r2SCAN predicts that Al4B3P7 (Imm2) (on the lattice of Al4B3As7) has a bulk modulus of 63 GPa. MACE-MPA-0+D3(BJ) (machine-learned potential) predicts that Ag₂SrCaMg₂Si₂N₆ (C2) has a bulk modulus of 121 GPa.